Calculated properties

beta-InSe
functional: r²SCAN+D3(BJ)
cell parameter a: 4.021 Å
c-axis lattice parameter: 16.96 Å
ρ_calc: 5.420 g cm⁻³
average nearest-neighbor distance ⟨d_NN⟩: 2.644 Å
average interlayer spacing: 8.479 Å
expt.: a = 4, c = 16.62 Å (β, exfoliated flakes, X-ray diffraction), density = 5.55 g/cm³ (hexagonal)

Rh8Al [I4/mmm, No. 139]
functional: r²SCAN
cell parameter a: 8.056 Å
c-axis lattice parameter: 3.808 Å
ρ_calc: 11.43 g cm⁻³
average nearest-neighbor distance ⟨d_NN⟩: 2.676 Å
min. internuclear distance: 2.673 Å

ZrNbSn [I4/mmm, No. 139]
functional: r²SCAN
cell parameter a: 4.045 Å
c-axis lattice parameter: 15.57 Å
ρ_calc: 7.895 g cm⁻³
average nearest-neighbor distance ⟨d_NN⟩: 2.898 Å
min. internuclear distance: 2.860 Å

PdAu9Ag2 [P4/mmm], Pt substituting for Au (site 3 of 4), 1 in 36
functional: r²SCAN
cell parameter a: 4.148 Å
c-axis lattice parameter: 11.98 Å
average bond length at the dopant site (12 nearest neighbors): 2.884 Å
atomic volume change ΔΩ/Ω_0: -0.321 %

Sr6RhPt [P-31c, No. 163]
functional: r²SCAN
cell parameter a: 7.365 Å
c-axis lattice parameter: 14.20 Å

CsC2N2I3 [Pmmn, No. 59]
functional: r²SCAN
cell parameter a: 6.950 Å
lattice constant b: 16.38 Å
c-axis lattice parameter: 4.622 Å

SbPS4 [C222_1, No. 20]
functional: r²SCAN
cell parameter a: 6.899 Å
lattice constant b: 9.288 Å
c-axis lattice parameter: 9.940 Å

Mo3NiB3 [Cmcm, No. 63], point defect C_B (next to 2 B), substitution level 1/18
functional: r²SCAN
cell parameter a: 3.178 Å
lattice constant b: 8.409 Å
c-axis lattice parameter: 10.70 Å
average bond length at the dopant site (2 nearest neighbors): 1.825 Å
atomic volume change ΔΩ/Ω_0: -0.273 %